compound  symmetry  method  atomic volume [A^3/atom]
zinc-blende GaBi  F-43m  r2SCAN meta-GGA  32.1